Calculated properties

According to r2SCAN, the (110) surface of BaSr2Zn [P4mm] (11.4 Å film) has a mean NN distance of 3.499 Å, a slab thickness between the outermost nuclei of 8.870 Å and a min. internuclear distance of 3.229 Å. According to r2SCAN, the (010) facet of HfNb11 [Cmmm, no. 65] (film thickness 20.9 Å) has a mean NN distance of 2.802 Å, a slab thickness between the outermost nuclei of 18.65 Å and a min. internuclear distance of 2.740 Å. At the PBEsol level, the (10-11) facet of GdGa2 [P6/mmm, no. 191] (film thickness 10.8 Å) shows a mean NN distance of 2.631 Å, a slab thickness between the outermost nuclei of 8.764 Å and a min. internuclear distance of 2.422 Å. According to r2SCAN, the (100) surface of Sr2Ca2SbBiO [I4mm] (7.1 Å film) has a mean NN distance of 2.737 Å, a slab thickness between the outermost nuclei of 4.933 Å and a min. internuclear distance of 2.309 Å. According to r2SCAN, the (10-10) facet of Ca2PdAl3 [P63/mmc, no. 194] (film thickness 14.5 Å) has a mean NN distance of 2.855 Å, a slab thickness between the outermost nuclei of 13.08 Å and a min. internuclear distance of 2.661 Å. According to r2SCAN, the (11-20) surface of Sc2InS [R-3m] (3.5 Å film) has a mean NN distance of 2.594 Å, a slab thickness between the outermost nuclei of 2.057 Å and a min. internuclear distance of 2.515 Å. According to r2SCAN, the (110) facet of MnP-type iridium monosilicide (film thickness 9.8 Å) has a mean NN distance of 2.359 Å, a slab thickness between the outermost nuclei of 9.060 Å and a min. internuclear distance of 2.302 Å. At the HSE06 level, the (010) facet of Sn2Ge3Se4Te [Cm, no. 8] (film thickness 6.1 Å) shows a mean NN distance of 2.557 Å, a slab thickness between the outermost nuclei of 4.242 Å and a min. internuclear distance of 2.301 Å. At the HSE06 level, the (11-20) facet of La2LuScO6 [P3m1, no. 156] (film thickness 7.4 Å) shows a mean NN distance of 2.134 Å, a slab thickness between the outermost nuclei of 6.075 Å and a min. internuclear distance of 2.001 Å. According to HSE06+D3, a 2D slab of Bi2Sb4SeTe8 [Cm, no. 8] (1-layer-thick film) has a mean NN distance of 2.968 Å, a vertical height h between the lowest and highest atoms of 7.463 Å, an a-axis length of 4.256 Å and a unit-cell parameter b of 22.15 Å. According to r2SCAN, the (100) surface of Sn2SbSe4 [Fdd2] (6.9 Å film) has a mean NN distance of 2.647 Å, a slab thickness between the outermost nuclei of 6.046 Å and a min. internuclear distance of 2.605 Å. According to r2SCAN, the (010) surface of Hf2CuGe2 [C2/m] (7.6 Å film) has a mean NN distance of 2.525 Å, a slab thickness between the outermost nuclei of 6.131 Å and a min. internuclear distance of 2.294 Å.